First-principles data

Q: What does LDA on r2SCAN+rVV10 geometries give for Si in place of Ga at the 180° domain wall on (11-20) in wurtzite GaN (the armchair inversion boundary, charge +1, one defect per 114 Å² of wall) (remark: not checked against measurements; uncorrected for its images' field, which can attract the wall)?
A: The domain-wall binding energy of the defect (positive = bound) is 0.124 eV and the magnitude of ΔE between the domains on either side of the wall is 0.000 eV.

Task: estimate the r2SCAN+rVV10 result for Ce in place of Hf at the 180° domain wall on (010) in polar orthorhombic (Pca21) Hf0.5Zr0.5O2 (with the tetragonal pattern kept and the polar layers in register, cations ordered in planes that alternate along c, charge 0, defect at (0, 0, 0) of the non-polar parent's cell, one defect per 53 Å² of wall) (remark: not checked against measurements; the wall slides freely from some places).
Answer: domain-wall binding energy of the defect (positive = bound) 0.248 eV

Q: What does r2SCAN+rVV10 give for Zr on the Hf sublattice at the 180° domain boundary on (010) in polar orthorhombic HfO2 (Pca2_1, No. 29) (tetragonal pattern kept, polar layers in register, -2% biaxial strain transverse to the polar axis, charge 0, defect at (0, 0, 0) (non-polar parent cell), 1 defect per 52 Å² of wall) (remark: not checked against measurements)?
A: The domain-wall binding energy of the defect (positive = bound) is 0.040 eV and the magnitude of ΔE between the domains on either side of the wall is 0.000 eV.

Q: What does r2SCAN on r2SCAN+rVV10 geometries give for the Fe_Ti–V_O pair at a (100)-oriented 180° domain wall of tetragonal BaTiO3 (a and b constrained to the SrTiO3 lattice, +1 charge state, sites at (0.5, 0.5, 0.5) and (0, 0.5, 0.5) in units of the non-polar reference cell, wall area per defect 65 Å²) (remark: not checked against measurements; uncorrected for its images' field, which can attract the wall)?
A: The domain-wall binding energy of the defect (positive = bound) is 0.039 eV and the magnitude of ΔE between the domains on either side of the wall is 0.001 eV.